Computed values

Li₂NbBiO₆ [R3̄] (under uniaxial strain of -0.75% in the [0001] direction) was studied in PBEsol, where its unit cell dimension a equals 5.223 Å, its unit-cell parameter c equals 14.21 Å, its D_calc equals 6.110 g/cm³, its average distance from each atom to its closest neighbor equals 1.970 Å, its shortest Bi–neighbor distance in the first coordination shell equals 2.106 Å and its first-shell Bi bond distance (max.) equals 2.106 Å.

Within PBEsol, rock-salt LuTe [Fm3̄m] is found to have a unit cell dimension a of 5.948 Å, a D_calc of 9.549 g/cm³, an average distance from each atom to its closest neighbor of 2.974 Å and a shortest distance between lutetium and a neighbouring atom of 2.974 Å. Experiment gives LuTe (Fm-3m) a = 5.953 Å (NaCl type, 298 K).

CuGaSSe [Pmm2] (under biaxial strain of -1% in the (001) plane) was studied in PBE, where its unit cell dimension a equals 3.819 Å, its unit-cell parameter b equals 3.874 Å, its unit-cell parameter c equals 5.643 Å, its D_calc equals 4.859 g/cm³, its average distance from each atom to its closest neighbor equals 2.347 Å and its shortest S–neighbor distance in the first coordination shell equals 2.290 Å.

Ge₂ScGaS₅ [P3m1] was studied in rev-vdW-DF2, where its unit cell dimension a equals 3.712 Å, its unit-cell parameter c equals 15.02 Å, its D_calc equals 3.893 g/cm³, its average distance from each atom to its closest neighbor equals 2.554 Å, its shortest Sc–neighbor distance in the first coordination shell equals 2.481 Å and its first-shell Sc bond distance (max.) equals 2.716 Å.

Within PBE, TiPdSi2 [Pmc21] (-2% biaxial strain in the (010) plane) is found to have a unit cell dimension a of 3.673 Å, a unit-cell parameter b of 10.53 Å, a unit-cell parameter c of 6.097 Å, a D_calc of 5.926 g/cm³, an average distance from each atom to its closest neighbor of 2.478 Å and a shortest Si–neighbor distance in the first coordination shell of 2.407 Å.

Within PBEsol, HfW₃Mo₂N₆ [P3̄m1] (under biaxial strain of +1% in the (0001) plane) is found to have a unit cell dimension a of 2.883 Å, a unit-cell parameter c of 17.12 Å, a D_calc of 13.55 g/cm³, an average distance from each atom to its closest neighbor of 2.183 Å, a shortest Hf–neighbor distance in the first coordination shell of 2.262 Å and a first-shell Hf bond distance (max.) of 2.262 Å.

Within PBE, Fe₂Pt₃Ni₃ [Cmmm] is found to have a unit cell dimension a of 7.587 Å, a unit-cell parameter b of 7.608 Å, a unit-cell parameter c of 3.644 Å, a D_calc of 13.78 g/cm³, an average distance from each atom to its closest neighbor of 2.600 Å and a shortest Pt–neighbor distance in the first coordination shell of 2.631 Å.

HfSn₃Se₈ [P4̄m2] (at a pressure of 8 GPa) was studied in PBE+D3(BJ), where its unit cell dimension a equals 4.404 Å, its unit-cell parameter c equals 14.20 Å, its D_calc equals 7.033 g/cm³, its average distance from each atom to its closest neighbor equals 2.585 Å, its shortest Se–neighbor distance in the first coordination shell equals 2.537 Å and its first-shell Se bond distance (max.) equals 2.619 Å.

Within PBE, KNaNb₂O₆ [R3] is found to have a unit cell dimension a of 5.449 Å, a unit-cell parameter c of 16.89 Å, a D_calc of 3.944 g/cm³ and an average distance from each atom to its closest neighbor of 2.034 Å. Measurements on Na0.5K0.5NbO3 (alloy, Amm2) find a density of 4.46 g/cm³ (ceramic, hot pressed, 98.9% dense).

Ir₃CoO₆ [Cmmm] was studied in PBE+U, where its unit cell dimension a equals 7.189 Å, its unit-cell parameter b equals 10.13 Å and its unit-cell parameter c equals 3.165 Å.

Within r²SCAN, GeSi₂C₂Sn [Imm2] is found to have a unit cell dimension a of 3.114 Å, a unit-cell parameter b of 11.48 Å, a unit-cell parameter c of 4.973 Å, a D_calc of 5.074 g/cm³, an average distance from each atom to its closest neighbor of 2.047 Å and a shortest Sn–neighbor distance in the first coordination shell of 2.401 Å.

CsCl-type AlNi (under biaxial strain of +3% in the (111) plane) was studied in PBE, where its unit cell dimension a equals 2.939 Å, its D_calc equals 5.612 g/cm³, its average distance from each atom to its closest neighbor equals 2.473 Å, its shortest Ni–neighbor distance in the first coordination shell equals 2.473 Å, its first-shell Ni bond distance (max.) equals 2.569 Å and its lattice strain Δd/d0 of the (111) planes equals -1.307 %. Measurements on unstrained AlNi (B2, Pm-3m) find a = 2.881 Å. Measurements on unstrained AlNi (Pm-3m) find a density of 5.9 g/cm³ (298 K).